We ran PET-MAD on Ni2B (space group I4/mcm) (temperature: 1600) and found that its difference between the largest and the smallest expansion along the cell's axes, from 300 K to 1600 K, in dynamics under a universal potential is 6.8 10⁻⁶/K.
When ZrSi2 (space group Cmcm) (temperature: 1600) is calculated with PET-MAD, the difference between the largest and the smallest expansion along the cell's axes, from 300 K to 1600 K, in dynamics under a universal potential is 7.7 10⁻⁶/K.
When GeTe3Y4 (space group No. 65) (temperature: 1600) is calculated with PET-MAD, the difference between the largest and the smallest expansion along the cell's axes, from 300 K to 1600 K, in dynamics under a universal potential is 3.1 10⁻⁶/K.
We ran PET-MAD on N6Ti4Zr (space group No. 63) (temperature: 1600) and found that its difference between the largest and the smallest expansion along the cell's axes, from 300 K to 1600 K, in dynamics under a universal potential is 1.6 10⁻⁶/K.
When C5Ti5V (space group No. 12) (temperature: 1600) is calculated with PET-MAD, the difference between the largest and the smallest expansion along the cell's axes, from 300 K to 1600 K, in dynamics under a universal potential is 0.5 10⁻⁶/K.
We ran PET-MAD on Zr4AlN2 (space group Cmcm) (temperature: 1600) and found that its difference between the largest and the smallest expansion along the cell's axes, from 300 K to 1600 K, in dynamics under a universal potential is 2.0 10⁻⁶/K.
When Nb14S5 (space group No. 62) (temperature: 1600) is calculated with PET-MAD, the difference between the largest and the smallest expansion along the cell's axes, from 300 K to 1600 K, in dynamics under a universal potential is 5.1 10⁻⁶/K.
When Co4GaY4 (space group No. 12) (temperature: 1600) is calculated with PET-OMat, the difference between the largest and the smallest expansion along the cell's axes, from 300 K to 1600 K, in dynamics under a universal potential is 12.1 10⁻⁶/K.